Computed values

Compound; Space group; System; Theory; Remark; Result
Hf2Si; No. 140; -; DFT (PBEsol); not checked against measurements; "Schottky defect formation energy per formula unit, non-interacting defects 10.61 eV; exchange antisite (AB + BA) formation energy, defects far apart 6.03 eV; hafnium vacancy-interstitial pair formation energy, defects far apart 11.02 eV; silicon vacancy-interstitial pair formation energy, defects far apart 7.09 eV"
AuAl2; Fm-3m; -; DFT (PBEsol); not checked against measurements; "Schottky defect formation energy per formula unit, non-interacting defects 5.18 eV; exchange antisite (AB + BA) formation energy, defects far apart 2.67 eV; gold vacancy-interstitial pair formation energy, defects far apart 3.20 eV; aluminum vacancy-interstitial pair formation energy, defects far apart 2.93 eV"
ScSi; No. 63; -; DFT (r2SCAN); not checked against measurements; "Schottky defect formation energy per formula unit, non-interacting defects 4.24 eV; exchange antisite (AB + BA) formation energy, defects far apart 7.16 eV; scandium vacancy-interstitial pair formation energy, defects far apart 7.88 eV; silicon vacancy-interstitial pair formation energy, defects far apart 5.45 eV"
Al8Mo3; No. 12; β = 101°; DFT (PBEsol); not checked against measurements; "Schottky defect formation energy per formula unit, non-interacting defects 21.84 eV; exchange antisite (AB + BA) formation energy, defects far apart 3.53 eV; aluminum vacancy-interstitial pair formation energy, defects far apart 5.92 eV; molybdenum vacancy-interstitial pair formation energy, defects far apart 7.24 eV"
AlOs; No. 221; -; DFT (r2SCAN); "not checked against measurements; uses lower magnetic states in which it wasn't relaxed"; "Schottky defect formation energy per formula unit, non-interacting defects 5.01 eV; exchange antisite (AB + BA) formation energy, defects far apart 2.01 eV; osmium vacancy-interstitial pair formation energy, defects far apart 7.77 eV; aluminum vacancy-interstitial pair formation energy, defects far apart 9.39 eV"
AlAu; No. 11; β = 92°; DFT (r2SCAN); not checked against measurements; "Schottky defect formation energy per formula unit, non-interacting defects 1.54 eV; exchange antisite (AB + BA) formation energy, defects far apart 1.94 eV; gold vacancy-interstitial pair formation energy, defects far apart 2.58 eV; aluminum vacancy-interstitial pair formation energy, defects far apart 2.75 eV"
Al2Y; No. 227; -; DFT (r2SCAN); not checked against measurements; "Schottky defect formation energy per formula unit, non-interacting defects 5.16 eV; exchange antisite (AB + BA) formation energy, defects far apart 3.89 eV; aluminum vacancy-interstitial pair formation energy, defects far apart 5.61 eV; yttrium vacancy-interstitial pair formation energy, defects far apart 8.09 eV"
RuSi; No. 221; -; RPBE; not checked against measurements; "Schottky defect formation energy per formula unit, non-interacting defects 1.32 eV; exchange antisite (AB + BA) formation energy, defects far apart 6.89 eV; ruthenium vacancy-interstitial pair formation energy, defects far apart 8.10 eV; silicon vacancy-interstitial pair formation energy, defects far apart 6.34 eV"